Computed values

With r2SCAN, we obtain for ordered Hf0.5Zr0.5Cu2Al (P-6m2, no. 187) a 5d orbital population per Hf atom (occupied states) of 3.3, a centroid of the occupied Hf 5d PDOS (EF = 0) of -2.61 eV, a 4d orbital population per Zr atom (occupied states) of 3.3, a centroid of the occupied Zr 4d PDOS (EF = 0) of -2.38 eV, a 3d orbital population per Cu atom (occupied states) of 9.6 and a centroid of the occupied Cu 3d PDOS (EF = 0) of -3.80 eV.

With r2SCAN, we obtain for Ag14InBi (P4/mmm, no. 123) a 6s orbital population per Bi atom (occupied states) of 1.9, a centroid of the occupied Bi 6s PDOS (EF = 0) of -11.15 eV, a 6p orbital population per Bi atom (occupied states) of 3.7 and a centroid of the occupied Bi 6p PDOS (EF = 0) of -3.59 eV.

Calculations on TlCu2RuCl8 (P-1, no. 2) with r2SCAN+U+rVV10 yield a 6s orbital population per Tl atom (occupied states) of 1.9, a VBM-referenced center of mass of the occupied Tl 6s partial DOS of -3.83 eV, a 6p orbital population per Tl atom (occupied states) of 0.7, a 3d orbital population per Cu atom (occupied states) of 9.6, a VBM-referenced center of mass of the occupied Cu 3d partial DOS of -2.75 eV and a 4d orbital population per Ru atom (occupied states) of 6.3.

With r2SCAN, we obtain for Ba2AgSn6 (P-3m1, no. 164) a 5p orbital population per Ba atom (occupied states) of 6.0, a centroid of the occupied Ba 5p PDOS (EF = 0) of -14.23 eV, a 4d orbital population per Ag atom (occupied states) of 9.8, a centroid of the occupied Ag 4d PDOS (EF = 0) of -5.09 eV, a 5s orbital population per Sn atom (occupied states) of 1.6 and a centroid of the occupied Sn 5s PDOS (EF = 0) of -7.12 eV.

Calculations on CeIrGe3 (I4mm, no. 107) with r2SCAN yield a 4s orbital population per Ge atom (occupied states) of 1.4, a centroid of the occupied Ge 4s PDOS (EF = 0) of -8.90 eV, a 4p orbital population per Ge atom (occupied states) of 2.6 and a centroid of the occupied Ge 4p PDOS (EF = 0) of -3.80 eV.

With r2SCAN, we obtain for YNiCuSn2 (I-4m2, no. 119) a 5s orbital population per Sn atom (occupied states) of 1.4, a centroid of the occupied Sn 5s PDOS (EF = 0) of -8.10 eV, a 5p orbital population per Sn atom (occupied states) of 3.1 and a centroid of the occupied Sn 5p PDOS (EF = 0) of -3.22 eV.

Calculations on AgIn6Ga2 (C2/m, no. 12) with r2SCAN yield a 4d orbital population per Ag atom (occupied states) of 9.7, a centroid of the occupied Ag 4d PDOS (EF = 0) of -5.35 eV, a 5s orbital population per In atom (occupied states) of 1.3, a centroid of the occupied In 5s PDOS (EF = 0) of -4.60 eV, a 5p orbital population per In atom (occupied states) of 1.7 and a centroid of the occupied In 5p PDOS (EF = 0) of -3.64 eV.

With r2SCAN, we obtain for ordered W0.75Mo0.25 (R-3m, no. 166) a 5d orbital population per W atom (occupied states) of 4.9, a centroid of the occupied W 5d PDOS (EF = 0) of -3.21 eV, a 4d orbital population per Mo atom (occupied states) of 5.2 and a centroid of the occupied Mo 4d PDOS (EF = 0) of -3.15 eV.

With r2SCAN, we obtain for La2Pt2Ag3 (C2/m, no. 12) a 4d orbital population per Ag atom (occupied states) of 9.8 and a centroid of the occupied Ag 4d PDOS (EF = 0) of -5.00 eV.

Calculations on Tm3Os (Pnma, no. 62) with r2SCAN yield a 5d orbital population per Tm atom (occupied states) of 2.0, a centroid of the occupied Tm 5d PDOS (EF = 0) of -1.92 eV, a 5d orbital population per Os atom (occupied states) of 7.3 and a centroid of the occupied Os 5d PDOS (EF = 0) of -2.24 eV.

Calculations on LaZn2Al4 (Cmmm, no. 65) with r2SCAN yield a 3p orbital population per Al atom (occupied states) of 2.3 and a centroid of the occupied Al 3p PDOS (EF = 0) of -3.93 eV.

Calculations on YAuSnS3 (Pnma, no. 62) with r2SCAN yield a 4d orbital population per Y atom (occupied states) of 1.7, a 5d orbital population per Au atom (occupied states) of 9.5, a VBM-referenced center of mass of the occupied Au 5d partial DOS of -4.16 eV, a 5s orbital population per Sn atom (occupied states) of 1.8, a VBM-referenced center of mass of the occupied Sn 5s partial DOS of -5.91 eV and a 5p orbital population per Sn atom (occupied states) of 1.8.

With r2SCAN, we obtain for LuRuH4 (Ama2, no. 40) a 1s orbital population per H atom (occupied states) of 1.1 and a centroid of the occupied H 1s PDOS (EF = 0) of -6.67 eV.

With r2SCAN+rVV10, we obtain for Rb4PdAs2S8 (P-1, no. 2) a 4p orbital population per Rb atom (occupied states) of 6.0, a VBM-referenced center of mass of the occupied Rb 4p partial DOS of -10.11 eV, a 4d orbital population per Pd atom (occupied states) of 8.9, a VBM-referenced center of mass of the occupied Pd 4d partial DOS of -2.11 eV, a 4s orbital population per As atom (occupied states) of 1.4 and a VBM-referenced center of mass of the occupied As 4s partial DOS of -12.76 eV.

With r2SCAN, we obtain for HfPt5Sb (P4/mmm, no. 123) a 5p orbital population per Sb atom (occupied states) of 3.3 and a centroid of the occupied Sb 5p PDOS (EF = 0) of -5.01 eV.

With r2SCAN+rVV10, we obtain for AgAuCl2 (C2/m, no. 12) a 4d orbital population per Ag atom (occupied states) of 9.9, a VBM-referenced center of mass of the occupied Ag 4d partial DOS of -2.46 eV, a 5d orbital population per Au atom (occupied states) of 9.6, a VBM-referenced center of mass of the occupied Au 5d partial DOS of -2.75 eV, a 3p orbital population per Cl atom (occupied states) of 5.4 and a VBM-referenced center of mass of the occupied Cl 3p partial DOS of -3.27 eV.

Calculations on CoZn2 (Cmcm, no. 63) with r2SCAN yield a 3d orbital population per Co atom (occupied states) of 8.0, a centroid of the occupied Co 3d PDOS (EF = 0) of -2.17 eV, a 3d orbital population per Zn atom (occupied states) of 10 and a centroid of the occupied Zn 3d PDOS (EF = 0) of -7.79 eV.

Calculations on TaV5Ga6 (P2/m, no. 10) with r2SCAN yield a 4p orbital population per Ga atom (occupied states) of 2.4 and a centroid of the occupied Ga 4p PDOS (EF = 0) of -4.08 eV.

Calculations on SrPt4In (F-43m) with r2SCAN yield a 5d orbital population per Pt atom (occupied states) of 9.1, a centroid of the occupied Pt 5d PDOS (EF = 0) of -3.03 eV, a 5s orbital population per In atom (occupied states) of 1.5, a centroid of the occupied In 5s PDOS (EF = 0) of -4.80 eV, a 5p orbital population per In atom (occupied states) of 1.8 and a centroid of the occupied In 5p PDOS (EF = 0) of -3.79 eV.

Calculations on Am3Si6N11 (P4bm, no. 100) with r2SCAN yield a 6d orbital population per Am atom (occupied states) of 1.3, a VBM-referenced center of mass of the occupied Am 6d partial DOS of -3.45 eV, a 5f orbital population per Am atom (occupied states) of 6.3, a VBM-referenced center of mass of the occupied Am 5f partial DOS of -0.76 eV, a 3p orbital population per Si atom (occupied states) of 1.1 and a VBM-referenced center of mass of the occupied Si 3p partial DOS of -5.60 eV.

Calculations on Ca3Zn4P2 (P-62m) with r2SCAN yield a 3d orbital population per Zn atom (occupied states) of 10, a centroid of the occupied Zn 3d PDOS (EF = 0) of -7.63 eV, a 3p orbital population per P atom (occupied states) of 4.8 and a centroid of the occupied P 3p PDOS (EF = 0) of -3.09 eV.

With r2SCAN, we obtain for SrMgPH (R-3m, no. 166) a 3p orbital population per P atom (occupied states) of 5.0, a VBM-referenced center of mass of the occupied P 3p partial DOS of -1.42 eV, a 1s orbital population per H atom (occupied states) of 1.7 and a VBM-referenced center of mass of the occupied H 1s partial DOS of -2.34 eV.

Calculations on MgAg5 (P-62m, no. 189) with r2SCAN yield a 4d orbital population per Ag atom (occupied states) of 9.9 and a centroid of the occupied Ag 4d PDOS (EF = 0) of -4.94 eV.

With r2SCAN, we obtain for Rb2Li2PbO4 (C2/m) a 4p orbital population per Rb atom (occupied states) of 5.9, a VBM-referenced center of mass of the occupied Rb 4p partial DOS of -9.92 eV, a 6s orbital population per Pb atom (occupied states) of 1.0, a VBM-referenced center of mass of the occupied Pb 6s partial DOS of -6.30 eV, a 6p orbital population per Pb atom (occupied states) of 1.0 and a VBM-referenced center of mass of the occupied Pb 6p partial DOS of -2.60 eV.

With r2SCAN, we obtain for K2Y2Sb2S9 (Pba2) a 3p orbital population per S atom (occupied states) of 4.6 and a VBM-referenced center of mass of the occupied S 3p partial DOS of -2.74 eV.

With r2SCAN, we obtain for Zr6MoIr5 (Cmmm) a 4d orbital population per Zr atom (occupied states) of 3.0, a centroid of the occupied Zr 4d PDOS (EF = 0) of -3.28 eV, a 4d orbital population per Mo atom (occupied states) of 5.5, a centroid of the occupied Mo 4d PDOS (EF = 0) of -1.96 eV, a 5d orbital population per Ir atom (occupied states) of 8.0 and a centroid of the occupied Ir 5d PDOS (EF = 0) of -3.55 eV.

With r2SCAN+U, we obtain for CsCrPuCl6 (C2, no. 5) a 5p orbital population per Cs atom (occupied states) of 6.0, a VBM-referenced center of mass of the occupied Cs 5p partial DOS of -8.05 eV, a 3d orbital population per Cr atom (occupied states) of 4.6, a VBM-referenced center of mass of the occupied Cr 3d partial DOS of -1.82 eV, a 6d orbital population per Pu atom (occupied states) of 1.8 and a 5f orbital population per Pu atom (occupied states) of 5.2.

With r2SCAN, we obtain for Sr2Ir4GaGe3 (P-4m2) a 5d orbital population per Ir atom (occupied states) of 8.2, a centroid of the occupied Ir 5d PDOS (EF = 0) of -2.88 eV, a 4s orbital population per Ga atom (occupied states) of 1.3, a centroid of the occupied Ga 4s PDOS (EF = 0) of -6.86 eV, a 4p orbital population per Ga atom (occupied states) of 2.1 and a centroid of the occupied Ga 4p PDOS (EF = 0) of -3.79 eV.

Calculations on ZrMnPd6 (P4/mmm) with r2SCAN yield a 4d orbital population per Zr atom (occupied states) of 2.8, a centroid of the occupied Zr 4d PDOS (EF = 0) of -3.01 eV, a 3d orbital population per Mn atom (occupied states) of 5.4, a centroid of the occupied Mn 3d PDOS (EF = 0) of -2.96 eV, a 4d orbital population per Pd atom (occupied states) of 9.3 and a centroid of the occupied Pd 4d PDOS (EF = 0) of -2.78 eV.

With r2SCAN, we obtain for ordered NiGa0.2Al0.8 (P4/mmm, no. 123) a 3p orbital population per Al atom (occupied states) of 2.4 and a centroid of the occupied Al 3p PDOS (EF = 0) of -4.61 eV.

With r2SCAN, we obtain for ScNbGe (I4/mmm, no. 139) a 3d orbital population per Sc atom (occupied states) of 1.8, a centroid of the occupied Sc 3d PDOS (EF = 0) of -1.62 eV, a 4d orbital population per Nb atom (occupied states) of 4.3, a centroid of the occupied Nb 4d PDOS (EF = 0) of -2.06 eV, a 4s orbital population per Ge atom (occupied states) of 1.4 and a centroid of the occupied Ge 4s PDOS (EF = 0) of -8.90 eV.

Calculations on BiTa2O6F (Imma, no. 74) with r2SCAN yield a 6s orbital population per Bi atom (occupied states) of 1.9, a VBM-referenced center of mass of the occupied Bi 6s partial DOS of -8.54 eV, a 6p orbital population per Bi atom (occupied states) of 1.0, a VBM-referenced center of mass of the occupied Bi 6p partial DOS of -4.54 eV, a 5d orbital population per Ta atom (occupied states) of 2.3 and a VBM-referenced center of mass of the occupied Ta 5d partial DOS of -3.83 eV.